ordered Cs0.5K0.5NaTe0.75Se0.25 (Pm) | PBEsol | energy of mixing from CsKNa2Te2 and CsKNa2Se2 in the P21/m structure: 9.563 meV/atom